Crystal & Case & Theory & Remark & Result \\
\hline
am-HfO$_{2}$ with a surface OH concentration of 6.7 per nm² & surface Hf atom (bonded to 6 O, and to N of the adsorbate; 3.1 Å below the adsorbate-free surface's top heavy atom) beside intact adsorbed benzotriazole, at a coverage of 0.84/nm² & PBEsol ΔSCF on r2SCAN+rVV10 geometries & its lab check passed, but had no case like this; one small patch, and a learned potential made the glass; less sure for a transition metal in a compound & core-level Hf 4f7/2 binding-energy shift (relative to the substrate's own line) 0.28 eV \\
amorphous Si3N4 with 4.3 NH2 and 4.3 NH per nm² & Hf atom (bonded to 4 Br, and to 2 N of the surface) of intact adsorbed HfBr4, coverage 0.86 per nm² & r2SCAN ΔSCF on r2SCAN+rVV10 geometries & not checked against measurements; one small patch, and a learned potential made the glass; the surface is metastable, as it has a lower form; at best metastable, as a reacted form is lower; less sure, as electrons probably drifted into a level that the hole pulls down; less sure for a transition metal in a compound & core-level Hf 4f7/2 binding-energy shift (relative to Hf bonded to 4 Br in gaseous HfBr4) -2.78 eV; final-state (screening) part of the Hf 4f7/2 shift (relative to Hf bonded to 4 Br in gaseous HfBr4) -1.17 eV \\
NH-terminated TiN(111) (1 ML of NH on the sites of the next N layer) & Hf atom (in Cl3Hf; bonded to 3 Cl, and to 3 N of the surface) of the adsorbed product of the step N-H* + HfCl4 → N-HfCl3* + HCl, at a coverage of 1.08/nm² & RPBE ΔSCF on r2SCAN+rVV10 geometries & not checked against measurements; an idealized termination; the product may have lower forms; less sure for a transition metal in a compound & core-level Hf 4f7/2 binding-energy shift (relative to Hf bonded to 4 Cl in gaseous HfCl4, after adding the adsorbate-free surface's work function) -5.58 eV \\
(101) surface of α-cristobalite SiO$_{2}$ with a single-silanol density of 4.9 nm⁻² & Hf atom (in Cl3Hf; bonded to 3 Cl, and to 2 O of the surface) of the adsorbed product of the step O-H* + HfCl4 → O-HfCl3* + HCl, at a coverage of 0.61/nm² & r2SCAN ΔSCF on r2SCAN+rVV10 geometries & not checked against measurements; the product may have lower forms; less sure for a transition metal in a compound & core-level Hf 4f7/2 binding-energy shift (relative to Hf bonded to 4 Cl in gaseous HfCl4) -1.01 eV; initial-state part of the Hf 4f7/2 shift (relative to Hf bonded to 4 Cl in gaseous HfCl4) -0.42 eV; final-state (screening) part of the Hf 4f7/2 shift (relative to Hf bonded to 4 Cl in gaseous HfCl4) -0.59 eV \\
fluorinated wurtzite ZnO(10-10), with 11.9 F per nm² & Hf atom (in Cl3Hf; bonded to 3 Cl, and to 2 F and O of the surface) of reacted HfCl4 (split into Cl3Hf (on F, O and Zn) and Cl (on Zn)), at a coverage of 0.75/nm² & PBEsol ΔSCF on r2SCAN+rVV10 geometries & not checked against measurements; the surface is metastable, as it has a lower form; other products may be lower; less sure, as electrons probably drifted into a level that the hole pulls down; less sure for a transition metal in a compound & core-level Hf 4f7/2 binding-energy shift (relative to Hf bonded to 4 Cl in gaseous HfCl4) -0.31 eV \\
bare (110) face of InP & Hf atom (bonded to 4 Cl, and to P of the surface) of intact adsorbed HfCl4, at a coverage of 0.68/nm² & HSE06 ΔSCF on r2SCAN+rVV10 geometries & not checked against measurements; less sure, as electrons probably drifted into a level that the hole pulls down; less sure for a transition metal in a compound & core-level Hf 4f7/2 binding-energy shift (relative to Hf bonded to 4 Cl in gaseous HfCl4) -2.40 eV \\
bare Ge(100) in the p(2×2) buckled-dimer reconstruction & Hf atom (bonded to 4 Cl, and to Ge of the surface) of intact adsorbed HfCl4, at a coverage of 0.78/nm² & HSE06 ΔSCF on r2SCAN+rVV10 geometries & not checked against measurements; less sure, as electrons probably drifted into a level that the hole pulls down; less sure for a transition metal in a compound & core-level Hf 4f7/2 binding-energy shift (relative to Hf bonded to 4 Cl in gaseous HfCl4) -2.86 eV \\
bare Pt(111) & Hf atom (in Cl3Hf; bonded to 3 Cl, and to 3 Pt of the surface) of the adsorbed product of the step HfCl4 → HfCl3* + Cl*, coverage 0.94 per nm² & r2SCAN ΔSCF on r2SCAN+rVV10 geometries & not checked against measurements; the program warned about the relaxation's electronic state; the product may have lower forms; less sure for a transition metal in a compound & core-level Hf 4f7/2 binding-energy shift (relative to Hf bonded to 4 Cl in gaseous HfCl4, after adding the adsorbate-free surface's work function) -2.86 eV; initial-state part of the Hf 4f7/2 shift (relative to Hf bonded to 4 Cl in gaseous HfCl4, after adding the adsorbate-free surface's work function) -0.28 eV; final-state (screening) part of the Hf 4f7/2 shift (relative to Hf bonded to 4 Cl in gaseous HfCl4, after adding the adsorbate-free surface's work function) -2.58 eV \\
hydroxylated α-Al$_{2}$O$_{3}$(1$\bar{1}$02) surface with 4.1 terminal and 4.1 bridging OH groups per nm² & Hf atom (in Cl3Hf; bonded to 3 Cl, and to 3 O of the surface) of the adsorbed product of the step O-H* + HfCl4 → O-HfCl3* + HCl, at a coverage of 0.82/nm² & HSE06 ΔSCF on r2SCAN+rVV10 geometries & not checked against measurements; the product may have lower forms; less sure for a transition metal in a compound & core-level Hf 4f7/2 binding-energy shift (relative to Hf bonded to 4 Cl in gaseous HfCl4) -1.69 eV \\
pristine ($\bar{1}$11) facet of m-ZrO$_{2}$ & Hf atom (bonded to 4 Cl, and to 2 O of the surface) of intact adsorbed HfCl4, at a coverage of 0.75/nm² & HSE06 ΔSCF on r2SCAN+rVV10 geometries & not checked against measurements; partly dissociated, with a bond stretched by over 18%; less sure for a transition metal in a compound & core-level Hf 4f7/2 binding-energy shift (relative to Hf bonded to 4 Cl in gaseous HfCl4) -2.13 eV \\
Si(100)-(2×1) with every dimer capped by one OH and one H, the OH groups aligned on one side of the row & Hf atom (bonded to 4 Cl, and to 2 O of the surface) of intact adsorbed HfCl4, at a coverage of 0.85/nm² & r2SCAN ΔSCF on r2SCAN+rVV10 geometries & not checked against measurements; less sure, as electrons probably drifted into a level that the hole pulls down; less sure for a transition metal in a compound & core-level Hf 4f7/2 binding-energy shift (relative to Hf bonded to 4 Cl in gaseous HfCl4) -2.53 eV; final-state (screening) part of the Hf 4f7/2 shift (relative to Hf bonded to 4 Cl in gaseous HfCl4) -1.40 eV \\
am-InGaZnO$_{4}$ with a surface OH concentration of 6.9 per nm² & Hf atom (in C6H18HfN3; bonded to 3 N, and to 2 O of the surface) of the adsorbed product of the step O-H* + Hf(NMe2)4 → O-Hf(NMe2)3* + HNMe2, at a coverage of 0.86/nm² & HSE06 ΔSCF on r2SCAN+rVV10 geometries & not checked against measurements; one small patch, and a learned potential made the glass; the surface is metastable, as it has a lower form; the product may have lower forms; less sure for a transition metal in a compound & core-level Hf 4f7/2 binding-energy shift (relative to Hf bonded to 4 N in gaseous Hf(NMe2)4) 0.10 eV \\
Ru(0001), with a quarter layer of O in hcp hollows (2×2) & Hf atom (in Cl3Hf; bonded to 3 Cl, and to O and Ru of the surface) of the adsorbed product of the step HfCl4 → HfCl3* + Cl*, coverage 0.99 per nm² & r2SCAN ΔSCF on r2SCAN+rVV10 geometries & not checked against measurements; the product may have lower forms; less sure for a transition metal in a compound & core-level Hf 4f7/2 binding-energy shift (relative to Hf bonded to 4 Cl in gaseous HfCl4, after adding the adsorbate-free surface's work function) -3.44 eV; initial-state part of the Hf 4f7/2 shift (relative to Hf bonded to 4 Cl in gaseous HfCl4, after adding the adsorbate-free surface's work function) -0.69 eV; final-state (screening) part of the Hf 4f7/2 shift (relative to Hf bonded to 4 Cl in gaseous HfCl4, after adding the adsorbate-free surface's work function) -2.75 eV \\
bare Mo(110) & Hf atom (bonded to 4 Cl, and to 4 Mo of the surface) of intact adsorbed HfCl4, coverage 0.89 per nm² & PBEsol ΔSCF on r2SCAN+rVV10 geometries & not checked against measurements; less sure for a transition metal in a compound & core-level Hf 4f7/2 binding-energy shift (relative to Hf bonded to 4 Cl in gaseous HfCl4, after adding the adsorbate-free surface's work function) -4.07 eV \\
AlN(10$\bar{1}$0) with coadsorbed NH$_{2}$ and H, one on each first-layer Al and N atom, respectively & Hf atom (in H4HfN2; bonded to 2 N, and to 3 N of the surface) of the adsorbed product of the step N-H* + N-Hf(NH2)3* → (N)2Hf(NH2)2* + NH3 (earlier: HfCl4 binds at N-H and loses Cl as HCl, then NH3 replaces the grafted group's Cl with NH2, releasing HCl (three times)), at a coverage of 1.08/nm² & HSE06 ΔSCF on r2SCAN+rVV10 geometries & not checked against measurements; the product may have lower forms; less sure for a transition metal in a compound & core-level Hf 4f7/2 binding-energy shift (relative to Hf bonded to 4 Cl in gaseous HfCl4) -4.22 eV \\
gaseous tetraethoxohafnium (Hf(OEt)4) & Hf atom (bonded to 4 O), isolated molecule & HSE06 ΔSCF on r2SCAN+rVV10 geometries & its lab check passed, but lacked some of these elements; less sure for a transition metal in a compound & core-level Hf 4f7/2 binding-energy shift (relative to Hf bonded to 4 Cl in gaseous HfCl4) -2.90 eV \\